Simulation summary

## pristine Pt(111), ordered monolayer of the amine C6H7N (R-NH2 → RNH2*, R = phenyl), 5 molecules per nm², 2 per cell
optB88-vdW on rev-vdW-DF2 geometries results
remark: not checked against measurements; noisy by about 0.05 eV
bare-surface work function Φ_0: 5.98 eV

## pristine Al(111), ordered monolayer of the thiol C11H22S (R-SH → RS* + ½ H2, R = undec-10-enyl), 4.15 molecules per nm², 2 per cell
optB88-vdW on rev-vdW-DF2 geometries results
remark: not checked against measurements; noisy by about 0.05 eV
bare-surface work function Φ_0: 4.21 eV